Calculated properties

Calculations on polar orthorhombic (Pca21) Hf0.5Zr0.5O2 with La on 6.25% of the cation sites and compensating vacancies on 1.56% of the O sites ((001) film at +2% biaxial strain, one quasi-random Hf15Zr15La2O63 cell, single domain, axis 1 the long one and 3 along the polarization as counted from fluorite) with DFT-r2SCAN (remark: not checked against measurements) yield a piezoelectric constant d33,f of a clamped film (along its normal) of -6.76 pm/V.
Calculations on AlEt3 adsorbed on bare InP(110) (molecularly adsorbed at 0.68 per nm²) with HSE06-D3//r2SCAN+rVV10 (remark: the same calculation in r2SCAN+rVV10 missed its lab check; counts from the monomer, though the vapour can be largely dimers) yield an adsorption energy (negative if bound) of -1.94 eV.
Calculations on [CrF(H$_2$O)$_5$]2+ = [CrF(OH)(H$_2$O)$_4$]+ + H+ (aqueous) with r2SCAN-D4/SMD//B3LYP-D4 with 12 explicit outer waters (remark: the same calculation in ωB97M-V/SMD missed its lab check; the method's mean absolute error on like measurements is 2.6 log units) yield a pKa at 25 °C of 1.1.
With DFT-HSE06, we obtain for Cl on the N site in orthorhombic N$_5$Ta$_3$ (occupying 8f with 3 Ta neighbours averaging 2.01 Å, pure elements as chemical-potential references) (remark: not checked against measurements) a formation energy with Fermi level in mid gap of -0.52 eV, a most stable charge with Fermi level in mid gap of 2 e and a formation energy with Fermi level at valence band top (charge +2) of -2.79 eV.
With DFT (LDA), we obtain for Mg/Ti co-substituted wurtzite AlN with cation-site fractions of 8.33% Mg and 8.33% Ti ((0001) film, equibiaxial strain +3%, one SQS realization, cell contents Al$_{40}$Mg$_4$Ti$_4$N$_{48}$) (remark: the same calculation in r2SCAN+rVV10 missed its lab check) an optical permittivity perpendicular to c of 5.01 and an optical permittivity along c of 5.40.
With ωB97M-V//ωB97X-D3(BJ), we obtain for the gas-phase dissociative electron attachment e⁻ + SiCl3(acac) → SiCl2(acac)⁻ (rearranged) + Cl (acac: acetylacetonato) (remark: not checked against measurements) a thermochemical threshold energy at 0 K of 1.77 eV.
With RPBE on r2SCAN geometries, we obtain for Mo interstitial in a-TiSi (optimized from starting points in the largest free-volume pockets, avg. over sites) (remark: the same calculation in r2SCAN missed its lab check; a learned potential made the glass; other atoms move most in some hops; some hops end in hardly any well; single hops understate the barrier to diffusion) a barrier of the easiest single hop of 1.44 eV and a solution energy at the easiest hop's saddle (against bulk Mo) of 1.51 eV.
With DFT-HSE06, we obtain for interstitial As in tetragonal BaTiO3 (space group P4mm) (remark: the perfect host is probably unstable at 0 K; a lower state may be missing; an unsure finite-size correction; a charge may not be stable; the host's gap is unsure; this method missed its lab check) a transition level above valence band (+5/+4) of 1.11 eV and a transition level below conduction band (+5/+4) of 2.26 eV.
Calculations on gaseous ZrF3 with ωB97M-V//ωB97X-D3(BJ) yield a ground-state spin multiplicity of 2.
Calculations on benzotriazole adsorbed on amorphous SiO2 with 4.1 OH per nm² (molecularly adsorbed at 0.69 per nm²) with r2SCAN+rVV10 (remark: one small patch, and a learned potential made the glass; the surface is metastable, as it has a lower form) yield a shortest hydrogen bond (O-H···N, from the surface's H to the acceptor) of 1.69 Å and a largest change in N-N bond length on adsorption of -0.019 Å.
With optB88-vdW//rev-vdW-DF2, we obtain for cyclo[C(CH2CH3)(SiI2)CHCHCHCH] adsorbed on Ru/Si-terminated CsCl-type RuSi(110) (remark: the same calculation in rev-vdW-DF2 missed its lab check) a formation energy (against CH4(g), SiH4(g), HI(g) and H2(g)) of 3.05 eV.
Calculations on anatase TiO2 with 1 Be for Ti and 1 interstitial Be in 16 formula units (lowest arrangement found, stress-free, space group P1) with r2SCAN+rVV10 (remark: not checked against measurements) yield a mean bond length of Ti of 1.935 Å, an effective coordination number of Ti of 5.7, a mean bond length of Be of 1.651 Å and an effective coordination number of Be of 3.9.
Calculations on the aqueous oxidation of the Ge-Ge bond of GeH2(GeH3)-GeH3 (a cluster model of germanium) by H2O2 with NH3 (+3 explicit H2O, [preassociated etchant] = 1 M, one-step oxidation) with ωB97M-V/SMD//B3LYP-D4 (remark: this method missed its lab check; probably too high, as this functional overestimates saddles with a long O-O bond; ωB97M-V's barriers for Ge and SiGe are far above those from measured etch rates) yield a Gibbs energy barrier at 25 °C (largest rise from the reactants or any minimum reached first) of 148.1 kJ/mol and a log10 of the Eyring rate per bond in s⁻¹ (25 °C, 1 mol/L of preassociated etchant) of -13.2.
Calculations on ScCpCl adsorbed on Sc/Si-terminated ScSi(010) (axes c < a < b) with r2SCAN+rVV10//rev-vdW-DF2 (remark: the same calculation in rev-vdW-DF2 missed its lab check; the program warned about an electronic state) yield a formation energy (against Sc(s), CH4(g), HCl(g) and H2(g)) of 1.59 eV.
Calculations on a C atom (in C6H7; bonded to 3 H and C) of reacted Pt(MeCp)Me3 (split into C2H6Pt (on Ru), C6H7 (on Ru) and CH3 (on Ru)) on bare Ru(0001) (coverage 0.99 per nm²) with r2SCAN ΔSCF on r2SCAN+rVV10 geometries (remark: its lab check passed, but had no case like this; other products may be lower) yield a core-level C 1s binding energy (from the Fermi level, calibrated to one measured line) of 284.47 eV.
Calculations on the reaction CH3CH2CH* → CH3CH2C* + H* on Si-terminated PtSi(011) (axes b < a < c) with optB88-vdW//rev-vdW-DF2 (remark: the same calculation in rev-vdW-DF2 missed its lab check) yield an activation barrier from the adsorbed reactant of 1.59 eV.
Calculations on the formation of the TaHCl$_2$⁺/Cl⁻ ion pair in electron collisions with free TaHCl$_3$ molecules with PBE0-D3(BJ)//ωB97X-D3(BJ) (remark: not checked against measurements) yield a thermochemical threshold energy at 0 K of 8.87 eV.
Calculations on the reaction SiMe3(NMe2) → SiMe3* + NMe2* (with further changes of bonds; SiMe3(NMe2) = (dimethylamino)trimethylsilane) on hydroxylated (0001) surface of hexagonal La$_2$O$_3$ with 10.0 OH groups per nm² (surface cell area 1.20 nm²) with r2SCAN+rVV10 (remark: the slab has a lower form; the surface has many forms, and lower ones may exist) yield a Bader charge of the reacting La atom at the transition state of 2.11 e, a Bader charge of the reacting O atom at the transition state of -1.42 e, a Bader charge of the reacting Si atom at the transition state of 3.01 e and a Bader charge of the reacting N atom at the transition state of -1.34 e.
With harmonic transition-state theory on RPBE//rev-vdW-DF2, we obtain for the dissociation of adsorbed AlH(CH$_3$)$_2$ into adsorbed Al(CH$_3$)$_2$ and H on the Al/Sc-terminated Al$_3$Sc(111) surface a log10 of the forward rate constant in s⁻¹ (200 °C) of 12.9, a log10 of the forward rate constant in s⁻¹ (300 °C) of 12.9, a log10 of the forward rate constant in s⁻¹ (400 °C) of 12.8, a log10 of the backward rate constant in s⁻¹ (300 °C, per site at unit coverages) of 10.4 and a log10 of the reaction probability per collision from the gas (300 °C) of 0.0.
With ωB97M-V//ωB97X-D3(BJ), we obtain for gaseous RuH2(CO) (name: carbonyldihydridoruthenium) (remark: a ground state's spin is unsure) a change in the cation's energy on relaxing from the neutral's geometry (the cation is rearranged) of -0.58 eV.
Calculations on fluorine interstitial defect in amorphous In-Ga-Zn oxide of metal composition In:Ga:Zn = 2:1:3 (fluoride site at q = -1, bond lengths F–Zn 2.02 and 2.40 Å, F–In 2.14 Å, E$_F$ at the CBM, referenced to ½F$_2$) with DFT-r2SCAN (remark: a learned potential made the glass; not checked against measurements; one site in one model) yield a formation energy (charge -1) of -3.37 eV.
With DFT-r2SCAN, we obtain for an O atom (bonded to 3 In and 2 Zn; 3.04 Å from the defect) at interstitial H (charge +1; as a hydroxyl; nearest metals In at 2.5 Å, In at 2.6 Å, In at 2.7 Å, In at 2.7 Å and In at 3.0 Å) in amorphous InGaZnO_x (In/Ga/Zn molar ratio 5/1/3) (remark: such values missed their lab check; a learned potential made the glass) a quadrupole coupling C_Q of ¹⁷O of 1.37 MHz and a field-gradient asymmetry η of 0.64.
With PBEsol + a Boltzmann size-effect model, we obtain for CPbTi$_2$ (space group P6$_3$/mmc, No. 194) (monocrystalline, zero surface specularity, mean over crystallographic orientations) (remark: not checked against measurements; its bulk resistivity comes from a calculation that missed its lab check) a square-wire resistivity at 295 K (5 nm wide) of 62.0 μΩ cm, a square-wire resistivity at 295 K (10 nm wide) of 42.8 μΩ cm, a square-wire resistivity at 295 K (20 nm wide) of 33.2 μΩ cm and a square-wire resistivity at 295 K (50 nm wide) of 27.8 μΩ cm.
Calculations on the etch step *Al + *OH + HF(g) + H2O(g) → *Al-F + H2O(g) + H2O(g) (HF turning OH into H2O, with H2O as the proton's relay) on AlN(0001) (top-layer Al sites: 75% Al-OH, 25% Al-H$_2$O) (cell area 1.00 nm²) with HSE06-D3(BJ)//r2SCAN+rVV10 (remark: not checked against measurements; other bonds change too; the polar slab has an unscreened field; the surface is metastable, as it has a lower form) yield a reaction energy (from the separated reactants to the separated products) of -0.37 eV, a reaction energy (from the separated reactants to the adsorbed products, before desorption) of -1.57 eV and a desorption energy of both gaseous products of 1.20 eV.